Calculated properties

Task: estimate the optPBE-vdW result for LiCa₂AgCl₆ (#146) (-1% biaxial strain in the (0001) plane).
Answer: energy relative to the unstrained structure 0.806 meV per atom and average in-plane stress (tensile positive) -0.411 GPa

Q: What does PBEsol give for Pb₂SeS (#123) (+3% shear strain between [001] and [110])?
A: The energy relative to the unstrained structure is 1.310 meV per atom and the tangential stress is 0.546 GPa.

Task: estimate the PBEsol result for Fe2Si (P-3m1) (+0.8% uniaxial strain along [0001]).
Answer: energy relative to the unstrained structure 0.821 meV per atom and stress along the uniaxial loading direction (positive for tension) 3.105 GPa

Task: estimate the PBEsol result for hafnium oxysulfide (HfOS) (#198) (+3% uniaxial strain along [001]).
Answer: energy relative to the unstrained structure 6.207 meV per atom and stress along the uniaxial loading direction (positive for tension) 4.385 GPa

Q: What does PET-OMat-S (machine-learned potential) give for Ti₃Co₅Al₂ (#123) (-1.2% biaxial strain in the (001) plane)?
A: The energy relative to the unstrained structure is 2.825 meV per atom and the average in-plane stress (tensile positive) is -2.934 GPa.

Q: What does MACE-MPA-0+D3(BJ) (machine-learned potential) give for IrSbTe (#198) (+2% biaxial strain in the (111) plane)?
A: The energy relative to the unstrained structure is 13.12 meV per atom and the average in-plane stress (tensile positive) is 4.600 GPa.

Q: What does r²SCAN+D4 give for bismuthyl fluoride (BiOF) (#166) (+3% shear strain between [1-100] and [0001])?
A: The energy relative to the unstrained structure is 1.459 meV per atom and the tangential stress is 1.027 GPa.

Task: estimate the PBEsol result for Mo3Te4 (R-3) (+2% uniaxial strain along [0001], other dimensions held).
Answer: energy relative to the unstrained structure 1.692 meV per atom and stress along the uniaxial loading direction (positive for tension) 1.095 GPa

Q: What does MACE-MPA-0 (machine-learned potential) give for RbVBr₃ (#194) (+1.5% uniaxial strain along [1-100], other dimensions held)?
A: The energy relative to the unstrained structure is 0.596 meV per atom and the stress along the uniaxial loading direction (positive for tension) is 0.375 GPa.

Q: What does EAM (force field) give for Ti₂WAl₂ (#12) (-2.4% biaxial strain in the (001) plane) (remark: doubtful: it relaxed to a cell whose proportions differ from the given one's by over 8%)?
A: The energy relative to the unstrained structure is 10.81 meV per atom and the average in-plane stress (tensile positive) is -4.299 GPa.

Q: What does PBEsol give for Cu₂HgSiS₂TeSe (#1) (-1.5% biaxial strain in the (001) plane)?
A: The energy relative to the unstrained structure is 2.282 meV per atom and the average in-plane stress (tensile positive) is -1.098 GPa.

Q: What does MACE-MPA-0 (machine-learned potential) give for MgCd₄S₄Te (#160) (+2.4% uniaxial strain along [0001])?
A: The energy relative to the unstrained structure is 2.640 meV per atom and the stress along the uniaxial loading direction (positive for tension) is 1.317 GPa.

Q: What does PBEsol give for Hg₃ZnS₂Se₂ (#156) (+0.5% uniaxial strain along [1-100])?
A: The energy relative to the unstrained structure is 0.058 meV per atom and the stress along the uniaxial loading direction (positive for tension) is 0.193 GPa.

Task: estimate the MACE-MPA-0 (machine-learned potential) result for MgCd₂HgS₄ (#121) (+1.6% uniaxial strain along [100]).
Answer: energy relative to the unstrained structure 0.451 meV per atom and stress along the uniaxial loading direction (positive for tension) 0.365 GPa

Task: estimate the PET-OMat-S (machine-learned potential) result for Mg₂AsN₃ (#36) (+3.38% shear strain between [100] and [001]).
Answer: energy relative to the unstrained structure 3.446 meV per atom and tangential stress 2.623 GPa

Task: estimate the EAM (force field) result for Pt₆AgAu (#123) (+1.5% biaxial strain in the (001) plane).
Answer: energy relative to the unstrained structure 3.812 meV per atom and average in-plane stress (tensile positive) 2.550 GPa